Computed values

At the r2SCAN-D4/SMD//B3LYP-D4 level, OH⁻-mediated Si–O bond scission in the SiO2 model cluster Si(OH)2F-OSiH3 in water (6 further explicit waters, etchant at 1 mol/L, associative path) (remark: this method missed its lab check) shows a Gibbs free energy of the product complex relative to the separated reactants at 25 °C of -34.7 kJ mol⁻¹.
According to binary-encounter-Bethe (BEB) theory on G0W0 levels//ωB97X-D3(BJ), gaseous AsI3 (name: arsenic triiodide) (remark: not checked against measurements) has an electron-impact TICS at 10 eV of 0.410 Å², an electron-impact TICS at 12 eV of 2.78 Å², an electron-impact TICS at 15 eV of 7.06 Å², an electron-impact TICS at 20 eV of 12.4 Å², an electron-impact TICS at 30 eV of 18.3 Å² and an electron-impact TICS at 50 eV of 21.1 Å².
According to ωB97M-V//ωB97X-D3(BJ), the gas-phase dissociation CoEt(CO)4⁻ (rearranged) → Co(CO)4 + C2H5⁻ (remark: not checked against measurements; the double hybrid and the other functionals disagree) has a D(0 K) of 2.72 eV.
According to HSE06-D3(BJ)//r2SCAN+rVV10, the etch step (*O)SiF3 + HCl(g) + NH3(g) → *OH + NH3(g) + SiClF3(g) (HCl breaking the last Si-O back bond, with NH3 as the proton's relay; once the site has reacted with 2 HF) on a-SiO2 with 4.1 surface OH sites per nm² (at the Si that starts bonded to F at 1.56, F at 1.57, F at 1.57 and O at 1.60 Å, whose 1.60 Å bond breaks, 1.45 nm² cell) (remark: not checked against measurements; one patch of a glass that a learned potential made; one site of one small amorphous model; the surface is metastable, as it has a lower form) has a net energy change from isolated reactants to isolated products of 0.33 eV.
According to r2SCAN+rVV10, polar orthorhombic (Pca21) ZrO2 ((101) film at -1% biaxial strain, uniform polarization reversal with oxygen crossing the cation planes, through Pbcm) has an average relative displacement of anions and cations on polarization reversal of 0.675 Å and an effective charge per anion over the polarization reversal path of -2.02 e.
At the LDA on r2SCAN+rVV10 geometries level, an isolated slab with 8 metal-atom layers built from bulk ferroelectric Pca21 HfO2 in the (101) orientation (polar axis c, with 2 × (O replaced by 2 F) on each face per 36 Å² cell) (remark: not checked against measurements; includes the effect of the field from its faces' net charge; the bare film is only metastable; it may have no barrier to the lower form; only metastable) shows a reaction energy ΔE_r of the pristine film with HF, releasing H2O, per O replaced by 2 F (negative if favourable) of -2.663 eV.
According to r2SCAN-D4/SMD//B3LYP-D4, the aqueous oxidation of the Si-H bond of SiF3-H by H2SO5 (3 further explicit waters, etchant at 1 mol/L, its parts already together, multistep oxidation) (remark: this method missed its lab check) has a free energy of the pre-reaction complex with respect to the isolated reactants at 25 °C of 28.6 kJ mol⁻¹, a Gibbs free energy of the first transition state (Si-O bond formation and H transfer) relative to the separated reactants at 25 °C of 45.6 kJ mol⁻¹, a ΔG(separated reactants → intermediate adduct) at 25 °C of 39.1 kJ mol⁻¹, a G_rel of TS2 (H–O formation + Si–H scission + O–O scission + H transfer, 25 °C, zero at isolated reactants) of 50.1 kJ mol⁻¹ and a Gibbs free energy of the product complex relative to the separated reactants at 25 °C of -429.8 kJ mol⁻¹.
At the LDA level, antipolar orthorhombic (Pbca) Hf0.5Zr0.5O2 with Si on 6.25% of the cation sites and Ce on 6.25% of the cation sites (stress-free, one quasi-random Hf14Zr14Si2Ce2O64 cell) (remark: not checked against measurements) shows a shortest pseudocubic lattice parameter of 4.986 Å, a pseudocubic lattice parameter b_pc, with a_pc ≤ b_pc ≤ c_pc of 5.039 Å and a longest pseudocubic axis of 5.189 Å.
At the DD-PBE0 on HSE06 geometries level, the Ga(Al)–N(i) center in 2H-AlN (charge +1, spin 1, about Cs symmetry, nucleus: Al with 4 N at 1.84 to 1.88 Å, 2.62 Å from the atom with the most spin, mean of 2 alike) shows an aluminum-27 nuclear quadrupole coupling eQV_zz/h of 13.0 MHz and a net spin within the atom's Voronoi cell of 0.027 electrons.
According to HSE, an O vacancy near the interface in HfO2/SiO2/Si(001) (0.1 Å into the amorphous SiO2 from interface 1, the upper (001) face of Si against SiO2) (remark: one site in one model; shallow levels aren't counted) has a charge state of lowest formation energy over the whole Si band gap of 0.00 e.
According to r²SCAN, a Ga atom (bonded to 6 O; 3.83 Å from the defect) at an O vacancy holding one H (charge -1; as H on metal; the missing O was bonded to 2 Ga; nearest metals Ga at 1.9 Å, Ga at 2.3 Å, Zn at 2.6 Å, Ga at 2.9 Å and Zn at 3.0 Å) in amorphous oxide with a metal composition of In:Ga:Zn = 1:4:1 (remark: not checked against measurements; a learned potential made the glass; metals trap two of the electrons, and in HSE06 such forms are almost never as stable as charge +1; without the cell's charged background, about 0.2 eV higher per unit of positive charge; with the core hole its sign may differ) has an initial-state gallium 1s core-electron binding energy minus its mean value in the film without defects of -0.76 eV and a change in the atom's initial-state Ga 1s binding energy on introducing the defect of -0.15 eV.
According to r2SCAN with HSE06 band edges, the point defect Ag(i) in macedonite (PbTiO3) (remark: a lower state may be missing) has a zero-phonon energy for electron capture at a centre of charge +3 of 2.38 eV, a Franck-Condon shift d_FC for capture of an electron by a center of charge +3 of 0.95 eV, a mean energy of the phonons coupled to electron capture by a center of charge +3 of 71 meV, a S (Huang–Rhys, lower bound) for e⁻ capture at q = +3 of 13.4, a classical barrier height E_b for radiationless electron capture at defect charge +3 of 0.53 eV and a spectral width of the emission at T = 300 K (e⁻ capture, initial q = +3) of 0.65 eV.